DFT results

compound; space group; functional; shear modulus [GPa]; Young's modulus [GPa]; Poisson ratio; density [g/cm³]; hydrostatic bulk modulus [GPa]; universal anisotropy index; measured
Zr6MnSn2; P-62m; DFT (r2SCAN); 49.5; 128; 0.29; 7.02; 98.7; 1.1; -
Sr3Ca2Bi3; P6_3/mcm; r²SCAN+rVV10; 23.9; 57.9; 0.21; 5.71; 32.6; 0.29; -
C18H19N; C2; r²SCAN+rVV10; 4.6; 12.0; 0.31; 1.25; 10.3; 2.8; -
Pd4Ag2Au3; C2/m; DFT (r2SCAN); 41.8; 115; 0.38; 14; 154; 1.4; -
KBaBi; P6_3/mmc; r²SCAN+rVV10; 13.7; 34.5; 0.25; 5.34; 23.3; 0.49; -
EuSnP; P4/nmm; r²SCAN+rVV10; 35.8; 88.0; 0.23; 6.42; 53.6; 1.4; -
BaSeS2; C2/c; r²SCAN+rVV10; 11.8; 29.6; 0.25; 4.20; 13.8; 2.9; -
Sr2CaAuN; P4/mmm; r²SCAN+rVV10; 27.5; 69.8; 0.27; 5.59; 50.9; 0.50; -
NaTl3Cu4Te2O12; C2/m; DFT (r2SCAN); 28.1; 74.0; 0.32; 7.20; 63.7; 4.3; -
Cu2Ti3O8; C2/m; DFT (r2SCAN); 68.6; 177; 0.29; 4.70; 130; 1.2; -
Pd5Si2; C2/c; DFT (r2SCAN); 33.2; 93.4; 0.41; 9.49; 163; 2.4; -
BiMgO2F; P4mm; DFT (r2SCAN); 36.1; 91.3; 0.27; 6.64; 49.2; 3.1; -
Sc2CoGe2; C2/m; DFT (r2SCAN); 68.6; 171; 0.24; 5.75; 111; 0.07; -
Sc4GeTeSe2; P2/m; DFT (r2SCAN); 49.8; 123; 0.24; 5.10; 77.9; 0.48; -
NaIn(IO3)4; P2_1/c; r²SCAN+rVV10; 23.9; 60.1; 0.26; 5.21; 40.5; 2.1; -
lukkulaisvaaraite (Ag2Pd14Te9); -; DFT (r2SCAN); 34.8; 93.8; 0.35; 9.71; 104; 0.11; density 9.993 g/cm³ (lukkulaisvaaraite, calculated from X-ray cell)
Y2AgIn3; Pmm2; DFT (r2SCAN); 41.1; 103; 0.25; 7.15; 67.7; 0.18; -
Cu13Si2; P-1; DFT (r2SCAN); 52.1; 141; 0.36; 8.46; 163; 2.2; -
La3BiSn4O14; R-3m; DFT (r2SCAN); 83.5; 216; 0.29; 7.18; 173; 0.01; -
Zr3Mo; Imm2; DFT (r2SCAN); 44.8; 119; 0.32; 7.28; 112; 0.20; -
Mg3Ir2Ag; P4/mmm; DFT (r2SCAN); 61.3; 157; 0.28; 9.97; 116; 0.59; -
LaInS3; P21/m; DFT (r2SCAN); 30.5; 79.9; 0.31; 4.85; 67.2; 0.42; LaInS3 (orthorhombic, Pbam): density 4.65 g/cm³ (directly measured density)
RhZn3; I4/mmm; DFT (r2SCAN); 58.1; 154; 0.33; 9.24; 151; 1.7; -
CaNi4O6; Cmcm; r²SCAN+U; 63.8; 170; 0.33; 5.69; 170; 0.80; -
huangite CaAl6(SO4)4(OH)12; -; r²SCAN+rVV10; 54.3; 130; 0.20; 2.85; 64.3; 0.84; -
SrPdAu4; P-6m2; DFT (r2SCAN); 37.3; 101; 0.35; 13.1; 109; 0.14; -
TiTaMoRh; F-43m; DFT (r2SCAN); 104; 272; 0.30; 11.4; 228; 0.44; -
pyrite-type ruthenium diselenide; -; DFT (r2SCAN); 103; 252; 0.22; 8.08; 149; 0.30; density 8.25 g/cm³ (pyrite)
Ca3AsP2; P-62m; r²SCAN+rVV10; 34.8; 86.3; 0.24; 2.89; 55.5; 0.07; -
Ti6InAl5; Immm; DFT (r2SCAN); 75.7; 185; 0.22; 4.49; 111; 0.73; -
TaSbS4; P2/m; r²SCAN+rVV10; 21.6; 53.7; 0.24; 5.18; 26.3; 9.3; -
Zr8Cu3Zn; P4/mmm; DFT (r2SCAN); 45.3; 120; 0.32; 6.97; 111; 0.77; -